Crystal	Symmetry	Case	Method	Bader charge of O (ground state) [e]	Change in the Bader charge of O (from the perfect crystal) [e]
InGaZnO<sub>4</sub> (IGZO)	P2/m	hydrogen-oxygen pair (H<sub>i</sub>–O<sub>i</sub>), Ga and Zn ordered in rows, charge -1, atom: O with 2 Ga at 1.80 to 1.99 Å and 2 Zn at 2.13 to 2.20 Å, 2.3 Å from the defect	r²SCAN	-1.31	-0.01